At the r2SCAN level, V6RhSi [Pm-3] shows a magnetic moment of 0.00 μB per atom.

At the r2SCAN level, Pd3Be [No. 121] shows a root-mean-square Fermi velocity of 4.32 10⁵ m/s.

At the derived from perturbation theory for the dielectric response (r2SCAN) level, Hg2Sn3S8 [R-3m] shows a largest principal refractive index of 2.94 and a mean Born charge of Sn of 4.03 e.

At the r2SCAN+rVV10 level, CsScO2 [No. 122] shows a formation energy of -2.98 eV per atom.

According to r2SCAN, NaNbO2 [No. 194] has a density-of-states mass of the electrons of 4.48 mₑ, an electron mass in the lightest direction of 1.23 mₑ, an electron mass in the heaviest direction of 1.81 mₑ, an electrons' distance to the next band at their edge of 0.33 eV, a density-of-states mass of the holes of 0.76 mₑ and a hole mass in the lightest direction of 0.59 mₑ.

According to r2SCAN, LuYBi2 [No. 166] has a calculated band gap of 0.00 eV.

According to r2SCAN+rVV10, CsK2Au3Bi2 [No. 166] has a density-of-states mass of the electrons of 0.24 mₑ, an electron mass in the lightest direction of 0.16 mₑ, an electron mass in the heaviest direction of 0.66 mₑ, an electrons' distance to the next band at their edge of 0.88 eV, a density-of-states mass of the holes of 2.09 mₑ and a hole mass in the lightest direction of 0.21 mₑ.

At the r2SCAN level, alpha-NaFeO2-type SrHfN2 [No. 166] shows an electron effective mass of 0.29 electron masses.